Computed values

Ir2PtNi (space group I-4m2), -0.75% biaxial strain in the (001) plane
functional: vdW-DF-cx
mean atomic volume: 13 Å³/atom

GaAl2N3 (space group Imm2), under uniaxial strain of +0.75% in the [001] direction
functional: MACE-MPA-0 (machine-learned potential)
mean atomic volume: 11 Å³/atom